Calculated properties

Q: What does RPBE give for an O vacancy near the interface of amorphous Al2O3 on amorphous In3GaZn2O8 (2.6 Å into the amorphous In3GaZn2O8 from interface 1, total charge 0, reaction: the O vacancy + H2 → 2 H on its cations) (remark: one path at one site in one model; the reactants have a lower arrangement; not checked against measurements)?
A: The IS energy referenced to the separated reactants, neutral site and gas-phase H2 is 1.67 eV.

Q: What does HISS give for complex of one oxygen vacancy and 2 fluorine atoms near the a-Al2O3/a-InGaZn4O7 interface (1.0 Å into the amorphous InGaZn4O7 from interface 1) (remark: one site in one model; shallow levels aren't counted)?
A: The Fermi-level-independent charge state in the band gap of amorphous InGaZn4O7 is 0.00 e.

Q: What does HSE06 on r2SCAN geometries give for an O atom (bonded to 3 Ga; 3.55 Å from the defect) at an O vacancy holding one H (charge -1; as H on metal; the missing O was bonded to 1 Ga and 3 Zn; nearest metals Zn at 2.0 Å, Ga at 2.0 Å, In at 2.1 Å, Zn at 2.8 Å and Ga at 2.9 Å) in a-InGaZnO4 model prepared by cooling at 3 K/ps (remark: such values missed their lab check; a learned potential made the glass; metals trap two of the electrons, and in HSE06 such forms are almost never as stable as charge +1)?
A: The ¹⁷O NMR quadrupolar coupling parameter C_Q is 5.62 MHz.

Q: What does HSE give for the Vac_Ga–Ge_Ga pair in gallium(III) nitride (GaN) (charge -1, spin 1/2, about Cs symmetry, nucleus: N with 3 Ga at 1.85 to 1.86 Å, 3.49 Å from the atom with the most spin, mean of 2 alike)?
A: The ¹⁴N HFC principal value Aii (lowest in magnitude) is 1.49 MHz, the nitrogen-14 hyperfine interaction tensor eigenvalue with the middle absolute value is 1.51 MHz, the principal ¹⁴N hyperfine coupling constant of largest magnitude is 5.65 MHz and the core-polarization correction to the ¹⁴N Fermi-contact hyperfine coupling is -1.30 MHz.

Q: What does transition-state theory on rev-vdW-DF2//r2SCAN+rVV10 give for the reaction Cl* + H* → HCl(g) (recombinative desorption) at the two atoms of one dimer (Si-Cl and Sn-H) on (001)-(2×1) surface of Si, clean away from the reaction site (2.36 nm² cell) (remark: r2SCAN+rVV10 missed its lab check on barriers; the products lie above the transition state)?
A: The log₁₀ of the first-order rate constant for barrier crossing at 400 °C, in s⁻¹ is 1.5, the log₁₀ of the first-order rate constant for barrier crossing at 600 °C, in s⁻¹ is 4.2, the log₁₀ of the first-order rate constant for barrier crossing at 800 °C, in s⁻¹ is 5.9 and the log₁₀ of the first-order rate constant for barrier crossing at 1000 °C, in s⁻¹ is 7.0.

Task: estimate the optB88-vdW//rev-vdW-DF2 result for the reaction Ni(CH2CHCH2)2(g) + Si2H6(g) → NiSi2(s) + 3 C2H2(g) + 5 H2(g) (remark: this method missed its lab check, putting depositions too far uphill).
Answer: reaction energy from total electronic energies 4.78 eV, Gibbs free energy of reaction at 200 °C and 1 bar partial pressure of each gas 0.44 eV, Gibbs free energy of reaction at 300 °C and 1 bar partial pressure of each gas -0.32 eV and Gibbs free energy of reaction at 400 °C and 1 bar partial pressure of each gas -1.09 eV

Q: What does optB88-vdW//rev-vdW-DF2 give for the reaction Me-amd* → CH3NC(CH3)NCH2* + H* on Ru(10-15) (Me-amd: N,N'-dimethylacetamidinate) (remark: not checked against measurements)?
A: The surface reaction energy ΔE, each adsorbate in its own cell is -0.10 eV.

Task: estimate the optB88-vdW//rev-vdW-DF2 result for the CH2CHCHCHO/Rh(111) adsorption system (remark: the same calculation in rev-vdW-DF2 missed its lab check).
Answer: formation energy relative to CH4(g), H2O(g) and H2(g) 3.19 eV

Q: What does PBE0-D3(BJ)//ωB97X-D3(BJ) give for the vapor-phase ligand redistribution TiI4 + Al(N(CH3)2)3 → Ti(N(CH3)2)I3 + Al(N(CH3)2)2I (remark: not checked against measurements)?
A: The enthalpy change of the reaction at 298 K is -51.8 kJ mol⁻¹.

Q: What does RPBE//rev-vdW-DF2 give for the elementary reaction TaF2* + H* → TaF* + HF* on ε-TaN(10-11) with N termination (remark: freeing the products takes more than this barrier; only an estimate, as no saddle converged; a reactant or product has no intact minimum)?
A: The Ea relative to separately adsorbed reactants is 2.52 eV.

Task: estimate the harmonic transition-state theory on optB88-vdW//rev-vdW-DF2 result for the reaction MoO2Br2* → MoO2Br* + Br* on Mo(110) precovered with 6.2 O per nm² (1.12 nm² cell) (remark: the same calculation in rev-vdW-DF2 missed its lab check on clean surfaces' barriers; the layer rearranges into a higher form than its reference, and a lower one may exist; may be too fast, as any rise to the separated fragments isn't counted).
Answer: log10 of the unblocked reaction probability per gas-surface encounter at 300 °C (no blocking by the layer) 0.0

Task: estimate the r²SCAN result for the β polymorph of Ga2O3 (C2/m) with 9.5×10²⁰ cerium atoms per cm³ in place of 2.5% of its gallium atoms (periodic array of neutral dopants, site beside 6 O, at the undoped r2SCAN lattice, no spin-orbit coupling) (remark: not checked against measurements; one dopant per cell can't show mixed charge states; dopant states pin the Fermi level, so the carrier count is an estimate).
Answer: ratio of free-electron concentration to dopant concentration 0.30

Q: What does HSE give for the point defect C_i in carbon (C) in Fd-3m, cubic (in its lowest form at each charge)?
A: The hydrostatic strain-induced shift in formation energy for charge state q = +1 at ΔV/V = -1.5%, with EF at the valence band maximum is 459 meV, the hydrostatic strain-induced shift in formation energy for charge state q = +1 at ΔV/V = +1.5%, with EF at the valence band maximum is -447 meV, the change in defect formation energy at -2% biaxial strain in the (001) plane, most favorable orientation, charge state +1, Fermi level at the VBM is 610 meV, the change in defect formation energy at +2% biaxial strain in the (001) plane, most favorable orientation, charge state +1, Fermi level at the VBM is -1275 meV, the E_form(ε = -1%) − E_form(ε = 0), uniaxial σ ∥ [110], q = +1, EF = EV, lowest-energy orientation is 163 meV and the E_form(ε = +1%) − E_form(ε = 0), uniaxial σ ∥ [110], q = +1, EF = EV, lowest-energy orientation is -326 meV.

Task: estimate the scalar-relativistic PBE0 result for a neutral F atom interacting with a neutral Ir atom in vacuum (lowest electronic state found, relative to the separate atoms) (remark: not checked against measurements).
Answer: interaction energy ΔE_int at 0.2 Å 10768.5 eV, interaction energy ΔE_int at 0.25 Å 6639.2 eV, interaction energy ΔE_int at 0.3 Å 4273.2 eV, interaction energy ΔE_int at 0.35 Å 2845.7 eV, interaction energy ΔE_int at 0.4 Å 1970.5 eV and interaction energy ΔE_int at 0.45 Å 1406.5 eV

Task: estimate the r2SCAN+rVV10 result for an Ir self-adatom on Ir(111) with 25 at.% Mo in the outermost layer (remark: not checked against measurements; the added element's arrangement is assumed).
Answer: Ea for hopping along the fast-diffusion direction 0.814 eV

Q: What does r2SCAN+rVV10//rev-vdW-DF2 give for Al(CH3CH(CH2)CH3)2F* decomposition to Al(CH3CH(CH2)CH3)2* + F* on the Al termination of Al3Ti(110) (remark: the same calculation in rev-vdW-DF2 missed its lab check; only an estimate, as no saddle converged)?
A: The forward activation barrier from the adsorbed reactant is 0.60 eV and the TS energy vs. gas-phase reactant is -1.18 eV.